We ran HSE06 + Boltzmann transport with a constant mean free path on C54 TiGe2 (Fddd, no. 70) (r²SCAN geometry, a < b < c setting) (remark: not checked against measurements) and found that its [ρ(B) − ρ(0)]/ρ(0) (orbital, B ⊥ J, mean of three axes, Bλ = 100 T nm) is 0.69 %, its [ρ(B) − ρ(0)]/ρ(0) (orbital, B ⊥ J, mean of three axes, Bλ = 1000 T nm) is 26 %, its orbital Δρ/ρ (B ∥ I, three-axis average, Bℓ = 100 T nm) is 0.30 % and its orbital Δρ/ρ (B ∥ I, three-axis average, Bℓ = 1000 T nm) is 10 %.
When the reaction ZnCl2(PMe3)* + PMe3(g) → ZnCl2(PMe3)2* at a top Zn atom (originally bonded to 3 O) on bare wurtzite ZnO(10-10) (1.34 nm² cell) is calculated with HSE06-D3(BJ)//r2SCAN+rVV10 (remark: not checked against measurements; a state may be metastable), the energy of reaction for ligand uptake is -1.37 eV.
We ran DFT (PBEsol) on the bcc W Σ57 (871)[-111] symmetric tilt grain boundary (remark: not checked against measurements) and found that its W_sep is 5.46 J m⁻².
When the reaction O-H* + CoCp2 → O-Co(C5H5)* + CpH (CoCp2 = bis(cyclopentadienyl)cobalt) at a full inhibitor layer of bis(dimethylamino)dimethylsilane (bound by SiMe2(NMe2)2 + H* → SiC4H12N* + C2H7N; 2.1 per nm²), less one molecule per cell, on amorphous SiO2 with 4.1×10¹⁴ OH/cm² (1.45 nm² periodic slab, gas held at 10 Pa) is calculated with transition-state theory on rev-vdW-DF2//r2SCAN+rVV10 (remark: not checked against measurements; from a constrained structure, not a true saddle; one patch of a glass that a learned potential made; the reference layer relaxed to a lower form; the slab has a lower form; with estimated vibrations), the log₁₀ of the net reaction rate per surface site (s⁻¹) at 150 °C, side reactions ignored is -9.8, the log₁₀ of the net reaction rate per surface site (s⁻¹) at 250 °C, side reactions ignored is -8.1 and the log₁₀ of the net reaction rate per surface site (s⁻¹) at 350 °C, side reactions ignored is -6.9.
When an O atom (in ClMoO2; bonded to Mo; one of 2 alike) of the adsorbed product of the step Si-H* + MoO2Cl2 → Si-MoO2Cl* + HCl on hydrogen-terminated silicon (110) with one hydrogen atom on each outermost silicon atom (at a coverage of 0.80/nm²) is calculated with PBEsol ΔSCF on r2SCAN+rVV10 geometries (remark: its lab check passed, but had no case like this; the product may have lower forms; less sure, as electrons probably drifted into a level that the hole pulls down), the O 1s binding energy (referenced to the vacuum level of the adsorbate-free surface, calibrated to one measured line) is 535.45 eV.
We ran HSE06-D3(BJ)//r2SCAN+rVV10 on the etch step (*N)2(*NH)SiF + HF(g) → (*N)2SiF2···*NH2 (HF adding across the Si-N back bond (to *NH)) on β-Si3N4(0001) (OH: 6.0 nm⁻², NH: 6.0 nm⁻²) (lateral cell size: 1.50 nm²) (remark: not checked against measurements; the surface is metastable, as it has a lower form) and found that its pre-reaction adsorption energy (negative = favorable) is -0.39 eV and its energy of the product state with respect to the non-interacting reactants is 0.42 eV.
When rutile-type TiO2 with 2 substitutional Al on the Ti sublattice and 1 vacancy on the O sublattice per 16-formula-unit cell (pseudomorphic (110) film on RuO2, lowest-energy arrangement identified, monoclinic Cm, parent rutile axes, a ≤ b) is calculated with PBEsol on r2SCAN+rVV10 geometries (remark: not checked against measurements; the rutile cell can't hold a distortion that may lower it; for one orientation of the dopants), the average Born effective charge of O along the a axis is -2.78 e, the mean O BEC along b is -2.78 e and the average c-axis Born charge of oxygen is -3.11 e.
We ran rev-vdW-DF2 on r2SCAN+rVV10 geometries on a single Mg atom on freestanding graphene containing a 21.8° tilt grain boundary composed of 5-7 rings (remark: not checked against measurements; assumes that the spin changes freely) and found that its activation energy for penetration of the sheet from the site where it lands is 6.07 eV.
We ran HSE06 hybrid DFT on polar orthorhombic HfO2 (space group 29) with cation-site Bi at 12.5% and compensating O vacancies on 3.12% of the O sublattice (fully relaxed, one Hf28Bi4O62 special quasirandom structure (SQS), single-domain, x_1 along the long axis and x_3 along P, with P referenced to fluorite) (remark: not checked against measurements) and found that its elastic tensor component C44 is 84 GPa, its elastic tensor component C55 is 53 GPa and its elastic tensor component C66 is 99 GPa.
We ran optB88-vdW//rev-vdW-DF2 on the CCHCHCHCC* + O* → CCCHCHCC* + OH* step on the (321) surface of Mo (remark: the same calculation in rev-vdW-DF2 missed its lab check) and found that its ΔE‡ from the separately adsorbed reactants is 1.71 eV.
When antipolar Pbca-HfO2 with 3.12% of the host cations replaced by strontium and 1.56% of the oxygen sites left vacant to compensate (epitaxially strained to the (001) plane of the polar phase at 0% biaxial strain, in its own lowest-energy orientation, single Hf31SrO63 SQS) is calculated with HSE06 on r2SCAN+rVV10 geometries (remark: not checked against measurements), the shift of the highest occupied level from its position in the polar Pca2_1 film, using anion alignment is -0.07 eV and the conduction-band offset relative to the polar Pca21 film (anion-aligned) is 0.55 eV.
We ran ωB97X-D3(BJ) on the reactant complex of the gas-phase reaction Hf(MeCp)2(CH3)2 + HOSiH2OSiH2OH → Hf(OSiH2OSiH2OH)(MeCp)2(CH3) + CH4 (singlet; second reactant: a molecular model of a pair of neighbouring silanols; surface modeled: silica) and found that its Hf–C separation for the bond that undergoes scission in the reaction is 2.27 Å, its Mayer bond order (MBO) of the Hf–C bond cleaved during the reaction is 1.03, its H–O separation for the bond that undergoes scission in the reaction is 0.96 Å, its Mayer bond order (MBO) of the H–O bond cleaved during the reaction is 0.91, its d(Hf–O) for the bond formed by the reaction is 4.56 Å and its Hf-O MBO (bond formed on reaction) is 0.00.
When the reaction SiH2Cl2(g) → SiHCl2* + H* (dissociative adsorption) at the two atoms of one dimer (bare Si and bare Si) on clean (2×1)-reconstructed Si0.5Ge0.5(001) (2.46 nm² simulation cell) is calculated with transition-state theory on rev-vdW-DF2//r2SCAN+rVV10 (remark: r2SCAN+rVV10 missed its lab check on barriers; one random arrangement of the alloy), the lg(r/s⁻¹) per free surface site, gas → TS, 1 Torr, 400 °C is 1.6, the lg(r/s⁻¹) per free surface site, gas → TS, 1 Torr, 600 °C is 1.6, the lg(r/s⁻¹) per free surface site, gas → TS, 1 Torr, 800 °C is 1.6, the lg(r/s⁻¹) per free surface site, gas → TS, 1 Torr, 1000 °C is 1.7, the log10 k (s⁻¹) for barrier crossing from the adsorbed state, 400 °C is 10.1 and the log10 k (s⁻¹) for barrier crossing from the adsorbed state, 600 °C is 10.5.
When the gas-phase reaction SiCl3(OAc) → SiCl3 + OAc is calculated with a collision-limit estimate on ωB97M-V//PBE0-D3(BJ) (remark: not checked against measurements), the maximum possible log10 k∞ at 200 °C, k∞ in s⁻¹ is -34.7, the maximum possible log10 k∞ at 300 °C, k∞ in s⁻¹ is -25.2 and the maximum possible log10 k∞ at 400 °C, k∞ in s⁻¹ is -18.5.
When a regular Si-O bond near the interface of nitrided SiO2 on Si(001) (0.9 Å into the amorphous SiO2 from interface 1, total charge 0, reaction: among the atoms of Si-O + H2, a step that breaks H-H and forms Si-H and O-H) is calculated with r2SCAN meta-GGA (remark: one path at one site in one model; a more direct path may be much lower; a higher saddle may be missing; not checked against measurements), the transition-state energy relative to the isolated neutral site and gas-phase H2 is 2.92 eV.
We ran DD-RSH-CAM on a Zr atom occupying a Hf lattice site (Zr_Hf) in monoclinic HfO2 (P21/c, no. 14) (remark: less sure for a partly filled d or f shell; a charge may not be stable) and found that its charge-state transition level (2-/-) referenced to the VBM is 6.60 eV and its charge-state transition level (2-/-) under the CBM is 0.18 eV.